DFT results

[r²SCAN] Ca1 Ge2 Pt1 Si1 [I4mm]: DOS at the Fermi level (SOC included) = 0.28 per eV per atom
[r²SCAN] Au2 Ni1 Zn1 [P4/mmm]: DOS at the Fermi level (SOC included) = 0.27 per eV per atom
[r²SCAN] Ag5 Pd6 Te1 [Immm]: DOS at the Fermi level (SOC included) = 0.30 per eV per atom
[r²SCAN] Co1 Sb1 Se1 [Pmn21]: DOS at the Fermi level (SOC included) = 0.11 per eV per atom
[r²SCAN] Au1 Ni1 Rh2 Sc4 [R-3m]: DOS at the Fermi level (SOC included) = 0.58 per eV per atom
[r²SCAN] Ta3 V1 W6 [P21/m]: DOS at the Fermi level (SOC included) = 0.50 per eV per atom, cohesion energy calculated with SO coupling = 7.36 eV per atom
[r²SCAN+rVV10] Br6 Eu2 Tl1 [P-31m]: DOS at the Fermi level (SOC included) = 0.58 per eV per atom
[r²SCAN] Hf7 Zr3 [Immm]: DOS at the Fermi level (SOC included) = 1.06 per eV per atom, cohesion energy calculated with SO coupling = 5.84 eV per atom
[r²SCAN+rVV10] Sc4Sb3Te [Cmmm]: DOS at the Fermi level (SOC included) = 0.29 per eV per atom
[r²SCAN] Pt4 Sc3 Y2 [P21/c]: DOS at the Fermi level (SOC included) = 0.60 per eV per atom, cohesion energy calculated with SO coupling = 5.78 eV per atom
[r²SCAN+rVV10] Y10Bi3Te3 [P-62m]: DOS at the Fermi level (SOC included) = 0.46 per eV per atom
[r²SCAN] Al1 Pt1 Rh1 Zn1 [F-43m]: DOS at the Fermi level (SOC included) = 0.49 per eV per atom, cohesion energy calculated with SO coupling = 4.71 eV per atom
[r²SCAN+rVV10] La3Pd3Bi4 [I-43d]: DOS at the Fermi level (SOC included) = 0.75 per eV per atom
[r²SCAN] platinum(IV) selenide (PtSe2) [Pnma]: DOS at the Fermi level (SOC included) = 0.04 per eV per atom
[r²SCAN] Co1 Pt2 Sc3 [Cmmm]: DOS at the Fermi level (SOC included) = 0.42 per eV per atom, cohesion energy calculated with SO coupling = 5.49 eV per atom
[r²SCAN] Ca1 La1 Pt1 [P4/mmm]: DOS at the Fermi level (SOC included) = 0.68 per eV per atom, cohesion energy calculated with SO coupling = 4.54 eV per atom